When PdNiLa<sub>2</sub> [#38] is calculated with DFT (r2SCAN), the colour CIELAB (L*) is 78, the colour CIELAB (a*) is 1, the colour CIELAB (b*) is 4 and the colour CIELAB (C*) is 4.

When ScLi<sub>2</sub>SbO [#123] is calculated with DFT (r2SCAN), the colour CIELAB (L*) is 66, the colour CIELAB (a*) is -1, the colour CIELAB (b*) is -1 and the colour CIELAB (C*) is 1.

When BaCu2Si3 [Cmcm] is calculated with DFT (r2SCAN), the colour CIELAB (L*) is 75, the colour CIELAB (a*) is 1, the colour CIELAB (b*) is 3 and the colour CIELAB (C*) is 3.

When InAgPdRh [#216] is calculated with DFT (r2SCAN), the colour CIELAB (L*) is 78, the colour CIELAB (a*) is 0.00, the colour CIELAB (b*) is 2 and the colour CIELAB (C*) is 2.